At the PBEsol level, the (100) face of Ga₂AlP₃ (#44) (d_slab = 7.7 Å) shows a surface formation energy of 0.91 J/m2.
According to SevenNet-0 (machine-learned potential), the (001) face of stishovite (SiO₂) (d_slab = 4.0 Å) has a surface formation energy of 2.68 J/m2. As measured, SiO2 (amorphous) has a mean surface energy of 0.27 J/m² (surface enthalpy).
At the LDA level, the (10-10) face of CsCdBr₃ (#194) (d_slab = 19.8 Å) (remark: doubtful: it includes the strain energy of another functional's geometry) shows a surface formation energy of 0.13 J/m2.
According to PBE, the (010) face of LiPbOI (#12) (d_slab = 4.1 Å) has a surface formation energy of 0.18 J/m2.
At the PBE level, the (11-20) face of Mg₂AsI (#160) (d_slab = 6.7 Å) shows a surface formation energy of 0.31 J/m2.
According to PET-OMAD-S (machine-learned potential), the (11-20) face of InBNSb (#156) (d_slab = 5.4 Å) has a surface formation energy of 0.51 J/m2.
According to PET-MAD-S 1.6 (machine-learned potential), the (010) face of Ge₂Sb₂Se₅ (#8) (d_slab = 5.6 Å) has a surface formation energy of 0.05 J/m2.
At the rev-vdW-DF2 level, the (010) face of In₃GaTe₄ (#2) (d_slab = 13.9 Å) (remark: doubtful: it includes the strain energy of another functional's geometry) shows a surface formation energy of 0.35 J/m2.
According to PBE+D3(BJ), the (100) face of CaZn₂Ge₂ (#129) (d_slab = 4.2 Å) (remark: doubtful: it includes the strain energy of another functional's geometry) has a surface formation energy of 1.07 J/m2.
At the PBEsol level, the (110) surface of CrFe2Al (Fm-3m) (5.9 Å film) (remark: doubtful) shows a surface formation energy of 2.72 J/m2.
At the PBEsol level, the (010) face of Ta₃CN₂ (#8) (d_slab = 7.4 Å) shows a surface formation energy of 3.26 J/m2.
At the MACE-MPA-0 (machine-learned potential) level, the (001) face of Mg₃Ru₂ (#213) (d_slab = 7.0 Å) shows a surface formation energy of 1.41 J/m2.
According to SevenNet-l3i5 (machine-learned potential), the (001) surface of CoNiGeSi (P21) (4.5 Å film) has a surface formation energy of 0.90 J/m2.
At the PBEsol level, the (110) surface of TiVC2 (P4/mmm) (10.5 Å film) shows a surface formation energy of 1.59 J/m2.
According to MACE-MPA-0 (machine-learned potential), the (11-20) face of SrCuSb (#194) (d_slab = 6.7 Å) has a surface formation energy of 0.78 J/m2.
At the revPBE level, the (110) surface of zinc-blende CdTe (F-43m) (11.6 Å film) (remark: doubtful: it includes the strain energy of another functional's geometry) shows a surface formation energy of 0.13 J/m2.
At the PBE level, the (110) surface of VTaC2 (P4/mmm) (10.9 Å film) shows a surface formation energy of 1.41 J/m2.
According to RPBE, the (10-10) surface of hcp Ru (P63/mmc) (9.4 Å film) (remark: doubtful: it includes the strain energy of another functional's geometry) has a surface formation energy of 2.92 J/m2.
At the MACE-MPA-0 (machine-learned potential) level, the (001) face of LuGaO₃ (#12) (d_slab = 17.9 Å) shows a surface formation energy of 1.52 J/m2.
At the r²SCAN level, the (11-20) face of Ca₂Cl₃Br (#187) (d_slab = 4.7 Å) shows a surface formation energy of 0.13 J/m2.
According to LDA+SOC, the (0001) face of Mg₃Au (#194) (d_slab = 12.9 Å) (remark: doubtful: it includes the strain energy of another functional's geometry) has a surface formation energy of 1.01 J/m2.
At the PBE level, the (010) face of Ir₅CoAl₆ (#65) (d_slab = 6.4 Å) shows a surface formation energy of 1.92 J/m2.
According to PBE, the (010) face of Bi₂Sb₂Se₃Te₃ (#8) (d_slab = 8.4 Å) has a surface formation energy of 0.24 J/m2.
According to WC, the (11-20) face of BiPd (#194) (d_slab = 4.3 Å) (remark: doubtful: it includes the strain energy of another functional's geometry) has a surface formation energy of 0.77 J/m2.
According to WC, the (11-20) face of Fe₂SeTe (#187) (d_slab = 8.0 Å) (remark: doubtful: it includes the strain energy of another functional's geometry) has a surface formation energy of 0.96 J/m2.
At the MACE-MPA-0 (machine-learned potential) level, the (010) surface of TaW (Cmmm) (9.2 Å film) shows a surface formation energy of 2.77 J/m2.
At the r²SCAN level, the (001) face of monoclinic AgO (d_slab = 8.1 Å) shows a surface formation energy of 0.90 J/m2.
At the PBE level, the (11-20) surface of AuCu2 (P-3m1) (4.2 Å film) shows a surface formation energy of 1.14 J/m2.
At the r2SCAN+D4 level, the (0001) face of hexagonal Rb₃Sb (d_slab = 22.3 Å) (remark: doubtful: it includes the strain energy of another functional's geometry) shows a surface formation energy of 0.19 J/m2.
According to PBE, the (10-10) surface of wurtzite CdSe (P63mc) (11.4 Å film) has a surface formation energy of 0.24 J/m2.
According to SCAN, the (001) face of NaCl-type SnSe (d_slab = 9.0 Å) has a surface formation energy of 0.26 J/m2.
At the SevenNet-0 (machine-learned potential) level, the (111) surface of L12 AuCu3 (Pm-3m) (4.3 Å film) shows a surface formation energy of 1.03 J/m2.